Calculated properties

- SrIrNiSb2, (100) film, about 11 Å thick (on the ordered crystal's own axes), with Ru for the outermost Ir: r2SCAN density of states N(E) averaged over approximately E_F ± 0.2 eV 0.674 states/eV per atom
- Pt₇AlGe₂ in I4/mmm, tetragonal, Sb_Ge, 1-in-6 replacement: LDA (remark: doubtful: it includes the strain energy of another functional's geometry) energy of substitution 0.5 eV
- NpAsTe in P4/nmm, (100) surface, 8.1 Å film: PBEsol density of states N(E) averaged over approximately E_F ± 0.2 eV 2.692 states/eV per atom, degree of spin polarisation around E_F 89.67 %
- Na2YAgI6 in R3, neutral Na interstitial, 30-atom cell: vdW-DF2 (remark: doubtful: the moment doesn't fit the electron count, so bands are partly filled on this k-mesh) net spin magnetisation per cell 0.621 Bohr magnetons, maximum atom-resolved spin moment 0.101 Bohr magnetons
- Ge6SiC in R3m, (11-20) surface, 7.6 Å film: PBEsol conduction band minimum below the vacuum level 4.6 eV
- CaAg₂GaS₄ in I4̄2m, tetragonal, (100) surface plane, 13.6 Å slab: HSE06 (remark: doubtful: it includes the strain energy of another functional's geometry) specific surface energy 0.3 J m⁻²
- Ti₃Ga₂N in P4₁32, cubic, (001) surface plane, 8.5 Å slab: r2SCAN density of states N(E) averaged over approximately E_F ± 0.2 eV 0.642 states/eV per atom
- rock salt PbS, Pd_Pb, 1-in-16 replacement: LDA energy of substitution 2.1 eV
- Sc2InS in R-3m, (11-20) surface, 3.5 Å film: LDA work function φ 3.7 eV
- Ta₄CoP in P4/mcc, tetragonal: r2SCAN density of states N(E) averaged over approximately E_F ± 0.4 eV 0.644 states/eV per atom
- LuPtP in P6̄m2, hexagonal, (112̄0) surface plane, 6.1 Å slab: HSE06 (remark: doubtful: it includes the strain energy of another functional's geometry) specific surface energy 1.5 J m⁻²
- Ag₂CuSnSe₄ in I4̄2m, tetragonal, (100) surface plane, 5.7 Å slab: LDA work function φ 5.2 eV
- NbW₂Mo₃ in Cmmm, orthorhombic, (010) surface plane, 4.7 Å slab: HISS work function φ 3.7 eV
- In₃GaAsPSb₂ in Amm2, orthorhombic: r2SCAN V/N 30 Å^3/atom
- Hf₆NiTe₂ in P31m, trigonal, Se_Te, 1-in-6 replacement: AM05 density of states N(E) averaged over approximately E_F ± 0.4 eV 0.654 states/eV per atom
- YSc₂In₃N₆ in Pmmm, orthorhombic, P_N (next to 2 In and 4 Sc), 1-in-12 replacement: HSE06 (remark: doubtful: it includes the strain energy of another functional's geometry) energy of substitution 2.2 eV